Simulation summary

Task: estimate the TASK result for a Ga dangling-bond site backed by three N and substituted with Ge, near the interface of SiO2 on the polar orientations of Al0.25Ga0.75N (0.5 Å inside Al0.25Ga0.75N from interface 1, where its (0001) metal face meets SiO2) (remark: one site in one model; the defect moves or rebonds away from this site; includes a wider rearrangement of the stack; the same calculation in HSE06 missed its lab check).
Answer: Et − Ev (+2/+1), Al0.25Ga0.75N 1.61 eV

Task: estimate the HISS result for N on O's site near the interface of Al2O3 on Al0.25Ga0.75N(0001) (2.8 Å into the amorphous Al2O3 from interface 1, the Ga face, (0001), of Al0.25Ga0.75N against Al2O3, at a site bonded to 4 Al) (remark: one site in one model; includes a wider rearrangement of the stack; its depth differs with its charge; the same calculation in HSE06 missed its lab check).
Answer: Et − Ev (+2/+1), Al0.25Ga0.75N 1.22 eV and Et − Ev (+1/-1), Al0.25Ga0.75N 2.00 eV